[r²SCAN] amorphous InGaZnO4 of low density (5.53 g/cm³), O atom (bonded to 3 In and 1 Zn; 2.49 Å from the defect) at an O vacancy (charge +2; the missing O was bonded to 3 In and 1 Ga; nearest metals In at 1.7 Å, Ga at 2.5 Å, In at 2.5 Å, In at 2.6 Å and Zn at 3.0 Å) (remark: not checked against measurements; a learned potential made the glass; includes a lasting rearrangement of the glass; without the cell's charged background, about 0.2 eV higher per unit of positive charge; with the core hole its sign may differ): initial-state ΔBE(O 1s) vs. the O mean in the defect-free film = 0.08 eV, initial-state chemical shift of the O 1s XPS binding energy from the same atom's defect-free value = 0.11 eV